Pt2STe [R3m], freestanding sheet, 4 layers | PBE+D3(BJ) | density of states within about 0.2 eV of the Fermi energy: 0.523 states/eV per atom
Nb2RhGa [Pmmm], (110) surface, 4.6 Å film | PBEsol | density of states within about 0.2 eV of the Fermi energy: 1.147 states/eV per atom
C49-titanium disilicide | r2SCAN | density of states within about 0.2 eV of the Fermi energy: 0.244 states/eV per atom
rock-salt lanthanum antimonide [Fm-3m], (001) face, 9.8 Å film | PBEsol (remark: doubtful) | density of states within about 0.2 eV of the Fermi energy: 0.099 states/eV per atom
Mn3Ir, (0001) film, about 8 Å thick, with Al for the outermost Mn | LDA | density of states within about 0.2 eV of the Fermi energy: 0.862 states/eV per atom
TaReSi4 [C2/m], (100) face, 15.8 Å film | WC | density of states within about 0.2 eV of the Fermi energy: 0.367 states/eV per atom
TiNbO4 [Imm2], (100) face, 7.8 Å film | r2SCAN (remark: doubtful: the average over energy may be far from the value at the Fermi level itself, and can even change the other way) | density of states within about 0.2 eV of the Fermi energy: 0.558 states/eV per atom
HfTiSi4 [Amm2], (010) face, 3.6 Å film | PBE | density of states within about 0.2 eV of the Fermi energy: 0.910 states/eV per atom
δ-tungsten mononitride [P-6m2], (11-20) face, 10.0 Å film | WC | density of states within about 0.2 eV of the Fermi energy: 0.478 states/eV per atom
PdNiGeSi [Pmm2], (110) face, 4.6 Å film | r2SCAN | density of states within about 0.2 eV of the Fermi energy: 0.272 states/eV per atom
CoPt2Ni [Pmmm], (110) surface, 8.6 Å film | PW91 | density of states within about 0.2 eV of the Fermi energy: 1.168 states/eV per atom | spin polarization near the Fermi level: -62.36 % | largest local magnetic moment (spin contribution): 1.998 Bohr magnetons
beta-tin, (100) face, 14.8 Å film | LDA | density of states within about 0.2 eV of the Fermi energy: 0.545 states/eV per atom
RhCo [R-3m] | r2SCAN | density of states within about 0.2 eV of the Fermi energy: 1.038 states/eV per atom | average band velocity magnitude at E_F: 4.169 10⁵ m/s | spin polarization near the Fermi level: -62.86 % | largest local magnetic moment (spin contribution): 2.206 Bohr magnetons
LaNiSi [I4_1md], (100) face, 10.5 Å film | r2SCAN | density of states within about 0.2 eV of the Fermi energy: 0.710 states/eV per atom
SnGe [C2/m], (100) face, 16.1 Å film | PBEsol | density of states within about 0.2 eV of the Fermi energy: 0.460 states/eV per atom
titanium monoselenide (TiSe) [Pnma], (001) face, 6.2 Å film | PBEsol | density of states within about 0.2 eV of the Fermi energy: 1.005 states/eV per atom